First-principles data

We ran r2SCAN meta-GGA on YGeTe [P4/nmm, No. 129] and found that its E_form is -1.02 eV per atom.

When gallium arsenide is calculated with r2SCAN meta-GGA, the r2SCAN electronic dielectric constant is 11.64. Experiment gives it an electronic permittivity of 10.92.

When LaAg2Sb2 [Cmcm] is calculated with r2SCAN+rVV10, the V/N is 24.5 A^3/atom.

We ran DFT-LDA on CsRbMo3Tc3Sb3Se3 [P21/m] and found that its calculated lowest direct bandgap is 0.09 eV.

When Mo₁₇SiS₃₆ [P-6m2, No. 187] is calculated with HSE06+D3, the V/N is 16.7 A^3/atom.

We ran r2SCAN+U on the (11-2) SrLaNiTaO₆ surface [Pc, No. 7] and found that its γ_surf is 1.36 J/m^2.

When NaZr₃N₃H [Pm-3m, No. 221] is calculated with r2SCAN meta-GGA, the magnetization M is 0.00 μB/atom.

When Na₃LaH₂O₂ [I4/mmm, No. 139] is calculated with r2SCAN+U, at the ground state's structure, the estimated depth of the Ce³⁺ 5d level below the conduction band edge is 0.25 eV.

When the (100) TlBaBiTeO₆ surface [P4/nmm, No. 129] is calculated with r2SCAN+rVV10 (remark: perhaps lowered by a distortion), the γ_surf is 0.79 J/m^2.

We ran HSEsol on Mg₆Cd₆Sn₁₂BiP₂₃ [P1, No. 1] and found that its E_form is -0.24 eV per atom.

We ran r2SCAN+rVV10 on Rb2TeSe [Pmmn] and found that its ρ_calc is 3.56 g/cm3, its formation energy with respect to competing phases is 65 meV/atom and its energy of cohesion is 2.73 eV per atom.

We ran a learned potential, on a structure that the potential relaxed and DFT didn't on KLiTa₂W₂Te₃ [Cmcm, No. 63] and found that its equilibrium volume V0 from ML force field relaxation only (no DFT relaxation) is 22.94 A^3/atom, its MLIP formation energy (MLIP-relaxed structure, no DFT relaxation) is -0.433 eV per atom and its ML-potential decomposition energy (negative if stable, structure relaxed by the potential and not by DFT) is 183 meV/atom.

When the (10-11) Hf₂(CN₂)N₂ surface [P-3m1, No. 164] is calculated with r2SCAN+rVV10, the γ_surf is 1.22 J/m^2.

We ran r2SCAN+rVV10 on ordered Na₀.₅Li₀.₅SnN [Pmn2₁, No. 31] and found that its ρ_calc is 5.00 g/cm3, its formation energy with respect to competing phases is 36 meV/atom and its energy of cohesion is 3.46 eV per atom.

We ran r2SCAN meta-GGA on Sc₂Ti₃Ge₃ [P6₃/mcm, No. 193] and found that its V/N is 17.6 A^3/atom.

We ran r2SCAN meta-GGA on Hf₃Tl₂B₄ [P-6m2, No. 187] and found that its modulus of rigidity (G) is 77 GPa and its Young's modulus of elasticity is 196 GPa.

When the (112) Nd₂Ni₂Sn surface [Immm, No. 71] (ISPIN = 1) is calculated with r2SCAN meta-GGA, the work function Φ is 3.44 eV.

When KHfZr2O2N2 [R3m] is calculated with r2SCAN meta-GGA, the magnetization M is 0.00 μB/atom.

We ran band alignment in G0W0 (on r2SCAN's bands) on the (010) surface of LiRa2PO2N2 [Cmc21] and found that its G₀W₀ ionisation potential (IP) is 2.67 eV and its G0W0 electron affinity is -1.64 eV.

When Ti₄Nb₂S₉ [P-3m1, No. 164] is calculated with r2SCAN+rVV10, the ρ_calc is 4.14 g/cm3, the formation energy with respect to competing phases is 175 meV/atom, the energy of cohesion is 5.47 eV per atom and the density of states at the Fermi level is 0.51 per eV per atom.

When La₄Zn₃Sb₈ [I-42m, No. 121] is calculated with r2SCAN+rVV10, the calculated energy gap is 0.00 eV.

When Sr₂ZnP₂ [Cmc2₁, No. 36] is calculated with r2SCAN+rVV10, the E_form is -1.12 eV per atom.

We ran HSE06 hybrid DFT on Ba2CdAs2 [Ibam] and found that its calculated lowest direct bandgap is 1.44 eV.

We ran r2SCAN meta-GGA on BaAg2GeS4 [I222] and found that its r2SCAN electronic dielectric constant is 6.04.

When Pb₄Ru₄O₁₃ [Pmma, No. 51] is calculated with r2SCAN meta-GGA, the magnetization M is 0.00 μB/atom.

We ran r2SCANh on Sc2TeSe2 [Immm] and found that its calculated lowest direct bandgap is 2.11 eV, its ρ_calc is 4.61 g/cm3 and its formation energy with respect to competing phases is 30 meV/atom.

We ran r2SCAN+rVV10 on the (001) surface of CsIr2Sb2 [I4/mmm] and found that its γ_surf is 0.42 J/m^2.

We ran r2SCAN meta-GGA on the (0001) In₃Zr₆N₄ surface [P-6m2, No. 187] and found that its γ_surf is 0.73 J/m^2.

When interstitial He in YHf2Zr10C8O8 [C2/m] is calculated with r2SCAN meta-GGA, the relaxation volume Ω_rel of an interstitial helium atom is 2.4 Å^3.

When ordered Ba₂Zr₀.₇₅Ti₀.₂₅Se₀.₅S₃.₅ [P4mm, No. 99] is calculated with vdW-DF3-opt2, the E_form is -1.99 eV per atom.

We ran r2SCAN+rVV10 on the (110) Cs₄Bi₂O₅ surface [Cmcm, No. 63] and found that its γ_surf is 0.27 J/m^2.

When the (110) Mg₂TlSn₂As₅ surface [C2, No. 5] is calculated with r2SCAN meta-GGA (remark: may be polar), the γ_surf is 0.62 J/m^2.